First-principles data

formula, symmetry, theory, distance to the next valence band [eV]
C12H20Si2, "C2221, no. 20", r2SCAN+rVV10, 0.00
BiYTeO6, "P-31c, no. 163", r2SCAN, 0.85
CuLuSrSe3, "Cmcm, no. 63", r2SCAN, 0.00
GaLaSrO4, "Cmcm, no. 63", r2SCAN, 0.00
AlMgLa3SrO8, "Amm2, no. 38", r2SCAN, 0.00
alpha-Dy2S3, -, r2SCAN, 0.00
MgCaAsI, "R-3m, no. 166", r2SCAN+rVV10, 0.00
GaLaBaO4, "P212121, no. 19", r2SCAN, 0.00
C12H13CdCl2N5, P-1, r2SCAN+rVV10, 0.00
InTl3K2Cl6, "C2/m, no. 12", r2SCAN+rVV10, 1.17
VTlLi2Se4, "I-42m, no. 121", r2SCAN+rVV10, 0.51
C14H12O8Zn2, "I41/a, no. 88", r2SCAN+rVV10, 0.00